rhombohedral Hg3Cd2Te5 (R3m) (-3% biaxial strain in the (0001) plane) was studied in r2SCAN+D3(BJ)-ATM+SOC, where its average volume per atom equals 33.5 A^3/atom.
hexagonal InPdZr (P63/mmc) was studied in r2SCAN+SOC, where its average volume per atom equals 19.0 A^3/atom.
Within GGA-PBEsol, rhombohedral SnCu2Sb (R-3m) is found to have an average volume per atom of 19.0 A^3/atom.
hexagonal ReHfSi (P-62m) was studied in GGA-PBEsol, where its average volume per atom equals 15.5 A^3/atom.
orthorhombic Ti2NbC2N (Amm2) was studied in GGA-PBEsol, where its average volume per atom equals 10.5 A^3/atom.
Within r²SCAN, cubic BiIrZr (F-43m) is found to have an average volume per atom of 22.3 A^3/atom.
Within optPBE-vdW, tetragonal MnPtCaSi2 (I-4m2) is found to have an average volume per atom of 16.9 A^3/atom.
CsMgAgSe2 (Cmme) was studied in r²SCAN, where its average volume per atom equals 30.5 A^3/atom.
tetragonal Ag2MgGeSe4 (I-4) (+1.6% uniaxial strain along [100]) was studied in HSE, where its average volume per atom equals 26.1 A^3/atom.
Within r²SCAN, orthorhombic Bi2ZnSr2 (Cmc21) is found to have an average volume per atom of 34.1 A^3/atom.
Within r²SCAN, orthorhombic Sc3GeSe2 (Immm) (-3% uniaxial strain along [100]) is found to have an average volume per atom of 20.3 A^3/atom.
Within LAK, monoclinic PbSiS2Se2 (C2) is found to have an average volume per atom of 29.4 A^3/atom.